DFT results

reaction MoH2(EtCp)2* → MoH2(EtCp)* + (EtCp)* on Mo(110) precovered with 9.1 H per nm², in-plane cell area 1.75 nm² by harmonic transition-state theory on r²SCAN+rVV10//rev-vdW-DF2 (remark: the same calculation in rev-vdW-DF2 missed its lab check on clean surfaces' barriers; only an estimate, as no saddle converged; may be too fast, as any rise to the separated fragments isn't counted) -> log10 γ (reaction probability per gas-phase collision with the surface, no blocking by the layer, 300 °C) 0.0
ferroelectric orthorhombic hafnium oxide, substitutional Y impurity at the Hf site, charge +1, spin 1, about C1 symmetry, nucleus: Hf with 7 O at 2.02 to 2.18 Å, 2.18 Å from the atom with the most spin by HSE (remark: a lower, rearranged state exists; the defect's images may have set the spin's place; the electron may be partly the host's own) -> ∫(ρ↑ − ρ↓) dV over the atom's Voronoi cell -0.025 electrons, local s-channel spin population (PAW-sphere projection) -0.001 electrons, net p-electron spin within the atom's projector augmented-wave sphere -0.001 electrons, Nd↑ − Nd↓ in the atom's PAW sphere -0.024 electrons
aqueous [Cu(C5H8NO2)(H2O)3]⁺, square pyramidal, doublet, ligand bound by 1 amine N and 1 carboxyl O; ligand, in any protonation state: L-prolinate by ωB97M-V/SMD//B3LYP-D4 with 12 explicit outer waters -> net intrinsic atomic orbital charge of the outer-sphere water molecules 0.28 e
gas-phase InF3···SiH(CH3)3 adduct formed prior to ligand exchange to InHF2 and SiF(CH3)3, 2S+1 = 1 by PBE0-D3(BJ)//ωB97X-D3(BJ) (remark: not checked against measurements) -> enthalpy at 298 K with respect to the infinitely separated reactants -69.6 kJ/mol
orthorhombic titanium monosilicide (TiSi) [Pnma, No. 62], substitutional Mg impurity at the Si site, element-rich limits at μi = μi(pure element) or where a vacancy formation energy reaches zero, other compounds neglected by optB86b-vdW on r²SCAN geometries (remark: not checked against measurements) -> dissolution energy of Mg from bulk Mg (Ti-rich) 1.07 eV, dissolution energy of Mg from bulk Mg (Si-rich) 2.62 eV
gas-phase abstraction Si(CH3)3(N(CH3)2) + CF3 → Si(CH2)(CH3)2(N(CH3)2) + CHF3 by transition-state theory with Eckart tunneling on PW6B95-D3(BJ)//ωB97X-D3(BJ) -> log10 k_HPL at 100 °C (k in cm³/molecule/s) -17.4, log10 k_HPL at 200 °C (k in cm³/molecule/s) -16.9, log10 k_HPL at 300 °C (k in cm³/molecule/s) -16.5, log10 k_HPL at 400 °C (k in cm³/molecule/s) -16.2
rutile SnO2 [P42/mnm], Pt on Sn's site, charge +1, spin 1/2, about D2h symmetry, nucleus: Sn with 6 O at 2.06 to 2.08 Å, 3.2 Å from the atom with the most spin, mean of 2 alike by HSE -> ∫(ρ↑ − ρ↓) dV over the atom's Voronoi cell -0.001 electrons, local s-channel spin population (PAW-sphere projection) -0.001 electrons, net p-electron spin within the atom's projector augmented-wave sphere -0.001 electrons
clean (110) face of TiO2 in the rutile structure, C atom (in C2H5; bonded to 2 H and C, and to Ti of the surface) of the adsorbed product of the step ZnEt2 → ZnEt* + Et*, surface concentration Γ = 0.87 nm⁻² by PBEsol ΔSCF on r²SCAN+rVV10 geometries (remark: its lab check passed, but had no case like this; the product may have lower forms) -> C 1s core-level binding energy (CLBE, from the surface's pre-adsorption vacuum level, aligned to one measured peak) 288.73 eV
the reaction CH3OH* → CH3* + OH* on Ir(111) precovered with 3.1 acac per nm², 1.61 nm² cell, acac: acetylacetonate by RPBE//rev-vdW-DF2 (remark: the layer has a lower arrangement that the search missed; the search may have missed a lower arrangement of the layer; only an estimate, as no saddle converged; it binds differently on the clean surface; the clean surface's cell may differ in width) -> change in transition-state energy from the clean surface, with both energies relative to the gas 0.41 eV
magnesium oxide (MgO), substitutional Sc impurity at the Mg site next to a substitutional Ga impurity at the Mg site, charge +1, spin 1/2, about C2v symmetry, nucleus: Mg with 6 O at 2.02 to 2.15 Å, 4.38 Å from the atom with the most spin, mean of 2 alike by DD-PBE0 on HSE06 geometries (remark: this charge is never the stable one) -> CQ(²⁵Mg) -5.70 MHz, ∫(ρ↑ − ρ↓) dV over the atom's Voronoi cell 0.009 electrons
protolytic elimination of HBr from Ta(OH)3Br2 + H2O to form Ta(OH)4Br in the gas phase by ωB97M-V//ωB97X-D3(BJ) (remark: this method missed its lab check on activation energies) -> H(TS) − ΣH(isolated starting reactants) at 298 K for step 2 of 2 on the singlet path -19.6 kJ/mol
pristine In0.5Ga0.5As(110), Cl atom (bonded to As and In of the surface) of reacted ClF3 (split into Cl (on As and In), F (on Ga), F (on In) and F (on Ga and In)), surface concentration Γ = 0.69 nm⁻² by r²SCAN+rVV10 (remark: the alloy is an ordered stand-in; other products may be lower) -> d(Cl–As_surf) 2.35 Å, d(Cl–In_surf) 2.71 Å, perpendicular height above the outermost heavy atom of the adsorbate-free substrate 0.7 Å